Calculated properties

| Compound | Space group | Method | Result |
|---|---|---|---|
| InGaAl6As6BiSb | Cm | PET-MAD-S 1.6 (machine-learned potential) | shear modulus (Hill average) 32.80 GPa; Young's modulus (Hill average) 83.32 GPa; highest zone-centre vibration of the computed cell 367.6 cm⁻¹; energy of mixing from In2Al6As6BiSb and Ga2Al6As6BiSb in the Cm structure -0.227 meV/atom; Poisson's ratio (Hill average) 0.270; longitudinal speed of sound in a polycrystal 4.759 km/s |
| U2SiGeO8 | I-4 | MACE-MPA-0 (machine-learned potential) | shear modulus (Hill average) 64.02 GPa; Young's modulus (Hill average) 172.4 GPa; highest zone-centre vibration of the computed cell 770.4 cm⁻¹; energy of mixing from UGeO4 and USiO4 in the I41/a structure 4.401 meV/atom; Poisson's ratio (Hill average) 0.347; longitudinal speed of sound in a polycrystal 5.771 km/s |